half-Heusler TiIrSb by LDA (remark: doubtful: it includes the strain energy of another functional's geometry) → energy of formation -0.71 eV per atom
AgTaNb2W4 (C2/m, monoclinic) by r2SCAN+SOC → energy of formation 0.23 eV per atom
CaVPt2Sn (I-4m2, tetragonal) by r2SCAN → energy of formation -0.61 eV per atom
SrNiBr6 (R-3m) by LDA (remark: doubtful: it relaxed to a cell whose proportions differ from the given one's by over 8%) → energy of formation -1.23 eV per atom